DFT results

Formula & Space group & Method & Remark & Energy of mixing from MgTlF3 and ZnTlF3 in the Pm-3m structure [meV/atom] \\
\hline
MgZnTl₂F₆ & Fm3̄m & HSE06 hybrid DFT & doubtful: it includes the strain energy of another functional's geometry & 0.100 \\